Computed values

compound	space group	system	functional	remark	result
OH-terminated amorphous HfO2 (6.7 OH nm⁻²)	-	tetrakis(dimethylamido)hafnium adsorbed on a full inhibitor layer of butylphosphonic acid (bound by BuPO3H2 + OH* → PC4H10O3* + H2O; 3.3 per nm²), lateral cell area: 1.19 nm²	transition-state theory on optB88-vdW//r2SCAN+rVV10	not checked against measurements; one patch of a glass that a learned potential made; with estimated vibrations	Arrhenius activation energy for molecular desorption (250 °C) 0.94 eV; base-10 logarithm of the rate constant for desorption of the intact molecule in s⁻¹ at 150 °C 7.9; base-10 logarithm of the rate constant for desorption of the intact molecule in s⁻¹ at 250 °C 10.1; base-10 logarithm of the rate constant for desorption of the intact molecule in s⁻¹ at 350 °C 11.5
α-cristobalite SiO2(101) with 4.9 single silanols per nm²	-	reaction O-Hf(C5H5)(NMe2)2* → O-Hf(C5H5)(NMeCH2)* + HNMe2 (hydrogen transfer between ligands; following O-H* + HfCp(NMe2)3 → O-Hf(C5H5)(NMe2)2* + HNMe2; the grafted Hf is bonded to one O of the surface), 1.63 nm² cell	r2SCAN+rVV10	-	net Bader charge of the reacting Hf atom at the saddle point 2.40 e; net Bader charge of the reacting C atom at the saddle point -0.06 e; net Bader charge of the reacting H atom at the saddle point 0.34 e; net Bader charge of the reacting N atom at the saddle point -1.23 e
a-InGaZnO4 obtained at a quenching rate of 270 K ps⁻¹	-	O atom (bonded to 3 In and 1 Ga; 3.66 Å from the defect) at interstitial H (charge -1; as H on metal; nearest metals Ga at 1.6 Å, Ga at 2.3 Å, In at 2.5 Å, Ga at 3.0 Å and Ga at 3.2 Å)	r2SCAN meta-GGA	not checked against measurements; a learned potential made the glass; usually not the lowest form at this charge; without the cell's charged background, about 0.2 eV higher per unit of positive charge; with the core hole its sign may differ	O 1s XPS binding energy shift (initial-state approximation) referenced to the mean of all O sites in the defect-free film 0.90 eV; defect-induced initial-state shift in the O 1s binding energy of the same atom -0.10 eV
[TiO(C2H3O2)2(H2O)2](aq)	-	distorted pentagonal bipyramidal, singlet, ligand bound by 4 carboxyl O; ligand, in any protonation state: acetate	B3LYP-D4/C-PCM with no outer waters	-	highest harmonic vibrational frequency 3836 cm⁻¹
e + RhH(CO) → CO + RhH+ + 2e (dissociative ionization, gas phase)	-	-	r2SCAN-D4//ωB97X-D3(BJ)	not checked against measurements	minimum energy thermochemically required for the reaction at 0 K 11.08 eV
acid ionization [Au(OH)3(H2O)](aq) ⇌ H⁺(aq) + [Au(OH)4]⁻(aq)	-	-	DLPNO-CCSD(T)/CBS//B3LYP-D4 plus ωB97M-V/SMD solvation with no outer waters and a literature proton hydration energy	the same calculation in ωB97M-V/SMD missed its lab check; the method's mean absolute error on like measurements is 4.4 log units	dissociation constant (pKa, 25 °C) 3.4
diamond cubic silicon	-	interstitial magnesium, most stable geometry for each charge state	HSE06 hybrid DFT	unreliable, as a carrier is only weakly bound	isotropic elastic dipole in charge state 0 (positive for lattice expansion) 6.2 eV
clean Ru(0001) surface	-	reaction Hf(NMe2)4 → Hf(NMe2)3* + NMe2* (Hf(NMe2)4 = tetrakis(dimethylamido)hafnium) at a full inhibitor layer of methoxytrimethylsilane (bound by SiMe3(OMe) → SiC4H11O* + ½ H2; 2.5 per nm²), lateral cell area: 1.57 nm²	rev-vdW-DF2//r2SCAN+rVV10	not checked against measurements; the inhibitors move aside, over an unknown barrier	ΔEr for forming the adsorbed products from the non-interacting reactants 0.18 eV
the gas-phase dissociation Pt(CO)3(PH3)⁺ → Pt(CO)3⁺ + PH3	-	-	ωB97M-V//ωB97X-D3(BJ)	not checked against measurements	dissociation energy at 0 K 1.37 eV
gaseous ZrF2(NMe2)⁻	-	anion of: (dimethylamido)difluorozirconium	ωB97M-V//ωB97X-D3(BJ)	-	spin multiplicity of the ground state 1
gaseous SiI(NMe2)	-	name: (dimethylamido)iodosilicon	ωB97M-V//ωB97X-D3(BJ)	-	weight of I-centered 5p orbitals in the vertical-ionization hole orbital 40 %; weight of Si-centered 3p orbitals in the vertical-ionization hole orbital 28 %; weight of Si-centered 3s orbitals in the vertical-ionization hole orbital 25 %; r_rms (ionized orbital, vertical ionization) 2.1 Å
one Bi atom on free-standing monolayer 1H-WSe2 with two neighbouring empty Se columns	-	where it lands	r2SCAN+rVV10	-	q_Bader(Bi) 0.20 e; Hirshfeld spin population of Bi, N↑ − N↓ 0.27 Bohr magnetons; total spin magnetic moment 1 Bohr magnetons; minimum Bi–W separation 2.83 Å
reaction RhO(EtCp)* → RhO* + (EtCp)* on Rh(211)	-	-	rev-vdW-DF2	the saddle has no imaginary mode on a rigid slab; the barrier may be far too high, as the path may not begin at the reactant's lowest pose	Rh-C bond length in the transition state (breaking bond) 2.92 Å; net atomic Bader charges summed over the adsorbate in the transition state -0.71 e; ZPE(TS) − ZPE(reactant state) -0.05 eV
tetragonal zirconia	-	gallium dopant on a zirconium site, best-case growth conditions for incorporation, μ_Ga = -3.57 eV and μ_Zr = -8.96 eV with the elemental standard states as zero	r2SCAN with HSE06 band edges	not checked against measurements	energy of formation for net charge +1 with the electron chemical potential at the VBM 0.59 eV; energy of formation for net charge 0 with the electron chemical potential at the VBM 2.31 eV; energy of formation for net charge -1 with the electron chemical potential at the VBM 3.22 eV; energy of formation for net charge -2 with the electron chemical potential at the VBM 9.06 eV; energy of formation for net charge -3 with the electron chemical potential at the VBM 14.09 eV; formation energy (EF = Eg/2) 0.36 eV
B-tantalum pentoxide	-	lanthanum dopant on a tantalum site	DD-RSH-CAM	less sure for a partly filled d or f shell; the carriers may be the host's own; a charge may not be stable	transition level ε(3+/4+) measured from the VBM 1.26 eV; transition level ε(3+/4+) measured down from the CBM 4.40 eV; transition level ε(2+/3+) measured from the VBM 1.60 eV; transition level ε(2+/3+) measured down from the CBM 4.06 eV
Ir(111), with a quarter layer of O in fcc hollows (2×2)	-	reaction RuCp2 → C10H9Ru* + H* (dissociative adsorption), 1.02 nm² slab cell	r2SCAN+rVV10	the saddle covers only a later part of the step	net Bader charge of the reacting Ir atom at the saddle point 0.22 e; net Bader charge of the reacting O atom at the saddle point -0.87 e; net Bader charge of the reacting C atom at the saddle point -0.17 e; net Bader charge of the reacting H atom at the saddle point 0.04 e
interstitial-type H defect near the interface of a monoclinic HfO2(001) layer on non-crystalline SiO2	-	6.3 Å from interface 1 in a-SiO2, bonded to 1 O for q = +1 and to 1 Si for q = -1	HISS	one site in one model; its depth differs with its charge; the same calculation in HSE06 missed its lab check	(+1/-1) charge transition level above the VBM of monoclinic HfO2 4.64 eV
bare, unpassivated (110) NiAl	-	C atom (in C4F4; bonded to F and 2 C) of reacted hexafluorobutadiene (split into 2 × F (on Al) and C4F4 (on Al and Ni)), 1.08 nm⁻² coverage	r2SCAN ΔSCF on r2SCAN+rVV10 geometries	its lab check passed, but had no case like this; other products may be lower	C 1s core-level binding energy (CLBE, Fermi-level reference, aligned to one measured peak) 286.05 eV
reaction Al(EtCp)(CH3)* → Al(EtCp)* + CH3* on Al/Co-terminated CoAl(110)	-	-	RPBE//rev-vdW-DF2	a much lower path may exist	activation energy (Ea) relative to the adsorbed reactant state 1.68 eV
atomic O adsorbed on graphite(0001)	-	adsorbate density 0.77 nm^-2	r2SCAN+rVV10	-	Q_Bader(adsorbate), net -0.87 e; ΔΦ 0.29 eV; size of the Hirshfeld-partitioned spin moment on the adsorbed species 0.00 Bohr magnetons
C2H4 adsorbate on a clean TiN(100) substrate	-	0.86 intact molecules per nm²	r2SCAN+rVV10	-	shortest C(adsorbate)-Ti(surface) bond length 2.70 Å; largest C-C bond length change upon adsorption 0.015 Å; largest-magnitude change in C-H bond length on adsorption (signed) -0.001 Å
gold	Fm-3m, No. 225	unsupported nanowire of diameter 0.55 nm with its axis along [110], made, 4-atom repeat unit	PBEsol + non-self-consistent spin-orbit coupling on rescaled r2SCAN geometries	-	DOS at EF 0.312 states/(eV atom)
tungsten	Im-3m, No. 229	constant hydrostatic P = −2 GPa, tension ∥ [111], other σij relaxed, σ and ε referenced to the state under P alone	RPBE	not checked against measurements	theoretical tensile strength, taken at the first true-stress peak 37.0 GPa; engineering tensile strain at peak stress 25 %
isolated neutral Al–V atom pair	-	lowest electronic state found, unrestricted calculation	scalar-relativistic MP2	unlike r2SCAN's	N↑ − N↓ at 0.8 Å separation 2; N↑ − N↓ at 1 Å separation 4; N↑ − N↓ at 1.5 Å separation 0.00; N↑ − N↓ at 1.6 Å separation 6; N↑ − N↓ at 1.8 Å separation 2; N↑ − N↓ at 2.2 Å separation 4
oxygen interstitial near the heterointerface of an amorphous SiO2 film on amorphous InGaZnO4	-	3.2 Å into the amorphous InGaZnO4 from interface 2, bonded to 2 In + 1 O at charge +1, bonded to 3 In + 1 Zn at charge -2	HSE06 hybrid DFT	one site in one model; one charge is only metastable; the glass itself may hold the carrier; includes a wider rearrangement of the stack; this method missed its lab check; includes rebonding	unrelaxed trap level (-1 → 0, initial-state geometry) above the valence band top of amorphous InGaZnO4 0.08 eV; E_rel (q: -1 → 0, after the vertical transition) 3.02 eV; ΔQ (0/-1) 21.4 amu^½ Å
w-aluminum nitride	-	nitrogen antisite on the aluminum site, spin state with total moment 2 μB for defect charge -2 and 1 μB for defect charge -3, metastable form of the defect at charge -3	HISS	-	ΔQ (-2/-3) 2.68 amu^½ Å; peak atomic displacement for the -2/-3 charge-state pair 0.54 Å
N2O on Co(0001)	-	-	r2SCAN+rVV10//rev-vdW-DF2	the same calculation in rev-vdW-DF2 missed its lab check; some starts fell apart, so it may be short-lived	binding energy to the surface (negative if bound) -0.93 eV; formation energy E_f with respect to gaseous NH3, H2O and H2 3.95 eV
Ta segregant at the Σ11 (113)[1-10] STGB in fcc Cu	-	solute concentration at the boundary of 1 atom/0.85 nm²	r2SCAN meta-GGA	not checked against measurements	solute energy at the most stable free-surface site on either side of the fracture, relative to substitutional solution in bulk Cu (negative = segregates) -0.30 eV
gas-phase reaction WF5(OH) → WF4(OH) + F	-	-	a collision-limit estimate on CCSD(T)//PBE0-D3(BJ)	not checked against measurements	upper bound on log10(k∞/s⁻¹) at 200 °C -33.7; upper bound on log10(k∞/s⁻¹) at 300 °C -24.9; upper bound on log10(k∞/s⁻¹) at 400 °C -18.6
amorphous 4:1:1 indium-gallium-zinc oxide	-	O atom (bonded to 4 In; 2.98 Å from the defect) at an O vacancy holding one H (charge +1; as H on metal; the missing O was bonded to 3 In and 1 Zn; nearest metals In at 2.0 Å, In at 2.2 Å, Zn at 2.3 Å, In at 2.4 Å and Zn at 3.2 Å)	r2SCAN meta-GGA	not checked against measurements; a learned potential made the glass; without the cell's charged background, about 0.2 eV higher per unit of positive charge; with the core hole its sign may differ	O 1s XPS binding energy shift (initial-state approximation) referenced to the mean of all O sites in the defect-free film 0.39 eV; defect-induced initial-state shift in the O 1s binding energy of the same atom 0.21 eV
amorphous Al2O3 with 7.2 OH per nm²	-	Cl atom (bonded to Si; Cl-Si 2.08 Å) of intact adsorbed SiMeCl3, coverage 0.90 per nm²	r2SCAN ΔSCF on r2SCAN+rVV10 geometries	its lab check passed, but had no case like this; one small patch, and a learned potential made the glass; the surface is metastable, as it has a lower form; at best metastable, as a reacted form is lower; a bond of the surface opens	Cl 2p3/2 XPS peak position on a binding-energy scale zeroed at the adsorbate-free surface's vacuum level and calibrated with one measured line 204.55 eV
adsorbed Ta[N(CH3)2]5 on the silicon-terminated (10-12) surface of TaSi2	-	-	rev-vdW-DF2	-	longest intra-adsorbate Ta-N bond length 2.07 Å; longest intra-adsorbate C-N bond length 1.46 Å